DFT results

compound  symmetry  functional  result
RaHg4  I4/mmm  r²SCAN  interband ε2 (3 eV) 9.5; interband ε2 (5 eV) 2.4
TiNiGe2  P4/nmm, No. 129  r²SCAN  interband ε2 (3 eV) 17; interband ε2 (5 eV) 11
Ag2GeTe3  Imm2, No. 44  r2SCAN+rVV10  interband ε2 (3 eV) 7.6; interband ε2 (5 eV) 9.3
YZrNi2  Amm2, No. 38  r²SCAN  interband ε2 (0.5 eV) 68; interband ε2 (0.75 eV) 45; interband ε2 (1 eV) 29; interband ε2 (1.25 eV) 26; interband ε2 (1.5 eV) 27; interband ε2 (2 eV) 20